{"compound": "wurtzite GaN", "system": "manganese–calcium complex (Mn_Ga–Ca_Ga), charge -1, spin 2, about Cs symmetry, nucleus: Ga with 4 N at 1.94 to 1.95 Å, 3.12 Å from the atom with the most spin, mean of 2 alike", "method": "DD-PBE0 on HSE06 geometries", "remark": "the isotropic part lacks core polarization", "⁶⁹Ga isotropic hyperfine coupling [MHz]": 9.62, "Ga-69 dipolar hyperfine constant A_dip (A∥ = A_iso + 2A_dip) [MHz]": 0.70}